First-principles data

With r2SCAN, we obtain for the V-Mo compound V5Mo3 (space group P4/mmm, no. 123) a lattice parameter a of 3.049 Å, a unit-cell parameter c of 12.12 Å, a calculated density of 7.998 g cm⁻³, a ⟨d_NN⟩ of 2.628 Å, a shortest center-to-vertex distance in the Mo coordination polyhedron of 2.621 Å and a maximum first-shell bond length around molybdenum of 2.650 Å. Calculations on Pb2SnSTe2 (space group I4/mmm, no. 139) (under 4.5 GPa pressure) with r2SCAN yield a lattice parameter a of 4.372 Å, a unit-cell parameter c of 18.36 Å, a calculated density of 7.764 g cm⁻³ and a ⟨d_NN⟩ of 2.976 Å. Calculations on scandium titanium nitride (Sc3TiN2) (space group P63/mmc, no. 194) (under 6 GPa pressure) with r2SCAN yield a lattice parameter a of 3.116 Å, a unit-cell parameter c of 20.31 Å, a calculated density of 4.098 g cm⁻³ and a ⟨d_NN⟩ of 2.344 Å. With r2SCAN, we obtain for strontium iridium oxide (Sr2IrO4) (space group I4/mmm, no. 139) a lattice parameter a of 3.913 Å, a unit-cell parameter c of 12.66 Å, a calculated density of 7.394 g cm⁻³ and a ⟨d_NN⟩ of 2.118 Å. In the lab, it shows a = 3.89, c = 12.92 Å (K2MgF4 type). Calculations on the Mo-Os compound MoOs3 (space group Pmmn, no. 59) with r2SCAN yield a lattice parameter a of 4.366 Å, a unit-cell edge length b of 5.508 Å, a unit-cell parameter c of 4.783 Å, a calculated density of 19.25 g cm⁻³, a ⟨d_NN⟩ of 2.695 Å and a shortest center-to-vertex distance in the Mo coordination polyhedron of 2.699 Å. With HSE06, we obtain for rock-salt CaO (space group Fm-3m) a lattice parameter a of 4.798 Å, a calculated density of 3.372 g cm⁻³, a ⟨d_NN⟩ of 2.399 Å, a shortest center-to-vertex distance in the Ca coordination polyhedron of 2.399 Å and a maximum first-shell bond length around calcium of 2.399 Å. In experiments on it, a = 4.811 Å (rock salt, single crystal, 297 K, X-ray diffraction) and the density is 3.35 g/cm³ (theoretical (fully dense)). Calculations on the Co-Pd-Ni compound Co2Pd2Ni3 (space group Imm2, no. 44) with PBEsol yield a lattice parameter a of 2.573 Å, a unit-cell edge length b of 3.533 Å, a unit-cell parameter c of 18.06 Å, a calculated density of 10.25 g cm⁻³ and a ⟨d_NN⟩ of 2.465 Å. Calculations on A15 Nb3Al (space group Pm-3n, no. 223) (under 3 GPa pressure) with r2SCAN yield a lattice parameter a of 5.154 Å, a calculated density of 7.416 g cm⁻³, a ⟨d_NN⟩ of 2.653 Å, a shortest center-to-vertex distance in the Nb coordination polyhedron of 2.577 Å, a maximum first-shell bond length around niobium of 3.156 Å and a relative change in volume ΔV/V_0 of -1.746 %. In the lab, Nb3Al (Pm-3n) at ambient pressure shows a = 5.18 Å (24.2 at.% Al) and a density of 7.272 g/cm³ (X-ray). With HSE06, we obtain for cesium scandium cadmium chloride (CsScCdCl6) (space group P312, no. 149) a lattice parameter a of 6.761 Å, a unit-cell parameter c of 7.727 Å, a calculated density of 2.730 g cm⁻³ and a ⟨d_NN⟩ of 2.632 Å. Calculations on Cu2CdGeSe2Te2 (space group C2, no. 5) (-0.8% biaxial strain parallel to (010)) with HSE06 yield a lattice parameter a of 12.83 Å, a unit-cell edge length b of 6.055 Å, a unit-cell parameter c of 5.940 Å, a calculated density of 5.831 g cm⁻³, a ⟨d_NN⟩ of 2.490 Å and a shortest center-to-vertex distance in the Se coordination polyhedron of 2.401 Å. Calculations on YAlO3 (space group Pnma) (+0.5% biaxial strain in the (001) plane) with HSE06 yield a lattice parameter a of 5.355 Å, a unit-cell edge length b of 7.396 Å, a unit-cell parameter c of 5.147 Å, a calculated density of 5.340 g cm⁻³, a ⟨d_NN⟩ of 1.973 Å and a shortest center-to-vertex distance in the Al coordination polyhedron of 1.906 Å. Experimentally, YAlO3 (orthorhombic, Pnma) has a density of 5.35 g/cm³ (single crystal, undoped). Experimentally, YAlO3 (perovskite, Pnma) has a = 3.68 Å (cubic or pseudocubic cell, on the paper's own axes). Calculations on scandium tantalum oxide (ScTaO4) (space group Cmmm, no. 65) (-2% [010] uniaxial strain) with PBEsol yield a lattice parameter a of 6.656 Å, a unit-cell edge length b of 6.715 Å, a unit-cell parameter c of 3.131 Å, a calculated density of 6.881 g cm⁻³, a ⟨d_NN⟩ of 1.995 Å and a shortest center-to-vertex distance in the Sc coordination polyhedron of 2.082 Å.